Calculations on a surface Al atom (bonded to 9 Al, and to Ta of the adsorbate; level with the adsorbate-free surface's top heavy atom) beside intact adsorbed TaCl5 on bare Al(111) (coverage 0.91 per nm²) with RPBE ΔSCF on r²SCAN+rVV10 geometries (remark: its lab check passed, but had no case like this) yield an EB(Al 2p3/2) (EF = 0, calibrated to one experimental line) of 72.48 eV and a XPS chemical shift of Al 2p3/2 from the substrate component of -0.16 eV.
With hybrid DFT (HSE06), we obtain for C on Si's site with added F near the interface of nitrided SiO2 on the polar faces of 4H-SiC (5.8 Å deep on the 4H-SiC side of interface 1, nitrided SiO₂/Si-face 4H-SiC(0001)) (remark: one site in one model; not checked against measurements) a ΔEb (positive if bound) with respect to F_i 7.3 Å deep in the 4H-SiC, EF = E_VBM(4H-SiC) of 1.24 eV, a binding energy (positive if bound) relative to interstitial F 7.3 Å into the 4H-SiC, Fermi level at mid-gap of 4H-SiC of 0.17 eV and a binding energy (bound if positive) versus interstitial F at a depth of 7.3 Å in 4H-SiC, Fermi energy at the CBM of 4H-SiC of -0.37 eV.
With DFT (r2SCAN), we obtain for a Ga atom (bonded to 4 O; 3.28 Å from the defect) at interstitial H (charge -1; as a hydroxyl; nearest metals In at 2.6 Å, In at 2.7 Å, In at 2.8 Å, Zn at 3.2 Å and In at 3.2 Å) in amorphous 4:1:1 indium-gallium-zinc oxide (remark: not checked against measurements; a learned potential made the glass; it may ionize in a larger cell; metals trap two of the electrons, and in HSE06 such forms are almost never as stable as charge +1; without the cell's charged background, about 0.2 eV higher per unit of positive charge; with the core hole its sign may differ) an initial-state ΔBE(Ga 1s) vs. the Ga mean in the defect-free film of 0.10 eV and a Ga 1s binding energy shift without final-state effects, relative to the same atom in the absence of the defect of 0.06 eV.
Calculations on an O atom (bonded to 3 In and 1 Zn at 2.08 to 2.36 Å) in amorphous 3:2:1 indium-gallium-zinc oxide (undefected host, quenched structure no. 5) with DFT (r2SCAN) (remark: such values missed their lab check; a learned potential made the glass) yield an electric quadrupole coupling constant C_Q of the O-17 nucleus of 3.55 MHz and a quadrupole asymmetry parameter η of 0.49.
Calculations on a nearest-neighbor La_Hf–C_O pair in monoclinic HfO₂ (#14) (charge +3, on the O site with 3 Hf at 2.04 to 2.14 Å, atom: C with 2 O at 1.30 to 1.33 Å and 2 Hf at 2.38 to 2.65 Å, part of the defect) with HSE06 ΔSCF on r²SCAN geometries (remark: such values missed their lab check) yield a C 1s binding energy minus that of interstitial carbon in charge state +4 of -2.73 eV.
With optB88-vdW//rev-vdW-DF2, we obtain for the reaction Mo(C₆H₆)₂* → Mo(cyclo[CCHCHCHCHCH])(C₆H₆)* + H* on CO-precovered Mo(110), CO density 9.1 nm⁻² (periodic surface cell of 1.75 square nanometres) (remark: the same calculation in rev-vdW-DF2 missed its lab check on clean surfaces' barriers; the barrier may be too low, as DFT didn't follow the whole path; any barrier to entering the layer is left out; DFT didn't follow the whole path) an apparent activation barrier, referenced to the gas-phase reactant of -1.44 eV.
Calculations on O_i near the a-HfO₂/a-In₂O₃ interface (1.1 Å into the amorphous In2O3 from interface 2, bonded to 2 In + 1 O at charge +2, bonded to 1 Hf + 3 In at charge -2, Fermi level at the VBM of amorphous In2O3, against O2 molecules) with HISS (remark: one site in one model; includes a wider rearrangement of the stack; the defect moves or rebonds away from this site; not converged with the cell's size; its depth differs with its charge; not checked against measurements) yield a formation energy (q = +2) of -3.55 eV.
Calculations on rock-salt SrO with 4 Mg for Sr in 16 formula units (one quasi-random cell, stress-free, space group P1, pseudocubic axes a ≤ b ≤ c) with r²SCAN+rVV10 (remark: not checked against measurements; includes local shifts around the defects) yield a mean Sr polar displacement along the a axis of 0.030 Å, a mean polar displacement Δ_Sr along b of 0.070 Å, a site-averaged Sr polar displacement δc of 0.032 Å and a point-charge polarization with formal ionic charges of 14.0 μC cm⁻².
Calculations on a Zn atom (bonded to 4 O; 2.09 Å from the defect) at an O vacancy (charge +2; the missing O was bonded to 1 In, 1 Ga and 1 Zn; nearest metals Ga at 1.9 Å, Zn at 2.1 Å, In at 3.0 Å, In at 3.1 Å and In at 3.4 Å) in amorphous 1:2:1 indium-gallium-zinc oxide with LAK on r²SCAN geometries (remark: such values missed their lab check; a learned potential made the glass; the structure isn't a minimum in HSE06; includes a lasting rearrangement of the glass) yield a C_Q(⁶⁷Zn) of 34.5 MHz.
With PBEsol ΔSCF on r²SCAN geometries, we obtain for a nearest-neighbor V_Zr–F_O pair in ZrSiO₄ (#141) (charge -3, atom: F with 1 Si at 1.62 Å and 1 Zr at 2.42 Å, part of the defect) (remark: such values missed their lab check, which had only other elements) a F 1s core-level binding energy shift relative to substitutional F on the O site in charge state +1 of -1.98 eV.
Calculations on interstitial N in rutile SnO2 (P42/mnm) (in the lowest form on its migration path) with DFT (r2SCAN) (remark: not checked against measurements) yield a lowest eigenvalue of the elastic dipole tensor in charge state +3, with the Fermi level at the VBM (positive for lattice expansion) of 8.1 eV, a second-largest principal value of the elastic dipole tensor Pij at q = +3 with the Fermi level at the valence band edge (positive sign for expansion) of 15.4 eV and a most positive principal value of the elastic dipole tensor for charge state +3, Fermi level pinned at the VBM (positive for an expansive defect) of 18.6 eV.
With RPBE//rev-vdW-DF2, we obtain for the splitting of surface-bound Si₃H₈ into adsorbed SiH₃SiH₂SiH₂ and one hydrogen adatom on the silicon-terminated (10-12) face of TaSi₂ precovered with 15.7 fluorine atoms per square nanometer (periodic surface cell of 1.53 square nanometres) (remark: the layer has a lower arrangement that the search missed; the surface itself rearranges; counts from the reactant's rearranged layer; the search may have missed a lower arrangement of the layer; may include a further rebuilding of the surface) an apparent activation barrier, referenced to the gas-phase reactant of 1.64 eV.
With DFT (r2SCAN), we obtain for an O atom (of a hydroxyl; neighbours Zn at 2.00 Å (which has 4 O), In at 2.14 Å (5 O), In at 2.15 Å (5 O); H at 0.980 Å; 0.98 Å from the defect) at an O vacancy with two H 3.6 and 3.9 Å away (charge +2; as one H on metal and a hydroxyl; the missing O was bonded to 1 In and 3 Zn; the metals nearest to the vacant site are Zn at 1.7 Å, Zn at 2.2 Å, Zn at 2.2 Å, In at 2.5 Å and Zn at 3.0 Å) in amorphous 2:1:3 indium-gallium-zinc oxide (remark: such values missed their lab check; a learned potential made the glass) an electric quadrupole coupling constant C_Q of the O-17 nucleus of -5.53 MHz and a quadrupole asymmetry parameter η of 0.11.
Calculations on the aqueous reaction of water with the SiGe model cluster Ge(SiH₃)(OH)₂-SiH₃ that breaks the Ge–Si bond (4 additional explicit water molecules, pure water, associative mechanism) with r²SCAN-D4/SMD//B3LYP-D4 (remark: this method missed its lab check) yield a G(reactant complex) − G(separated reactants) at 25 °C of 9.3 kJ mol⁻¹, a G_rel of the 1st intermediate (adduct, T = 25 °C, referenced to separated reactants) of 71.3 kJ mol⁻¹, a G(TS2) − G(separated reactants) for the Ge–Si bond-breaking step at 25 °C of 140.2 kJ mol⁻¹, a Gibbs free energy of the second intermediate (bond cleaved, new group on the central atom) relative to the separated reactants at 25 °C of 134.3 kJ mol⁻¹, a ΔG(separated reactants → H-transfer TS3) at 25 °C of 128.4 kJ mol⁻¹ and a Gibbs free energy of the product complex relative to the separated reactants at 25 °C of -13.6 kJ mol⁻¹.
With hybrid DFT (HSE06), we obtain for Ca on Al's site next to Ga on Al's site in wurtzite AlN (P63mc) (charge +1, spin 1, about C1 symmetry, nucleus: Ca with 5 N at 2.16 to 2.86 Å, part of the defect, 2.22 Å from the atom with the most spin) (remark: the isotropic part lacks core polarization) a smallest-magnitude principal value of the ⁴³Ca hyperfine tensor of -15.2 MHz, a principal ⁴³Ca hyperfine coupling of middle magnitude of -23.0 MHz and a ⁴³Ca hyperfine tensor eigenvalue of largest absolute value of -28.1 MHz.
With DFT (r2SCAN), we obtain for iron diffusion via vacancies in VN (#187) (substituting for N, as a complex with a vacant N site) (remark: not checked against measurements) a solute–vacancy binding energy (positive = attractive) of 1.65 eV.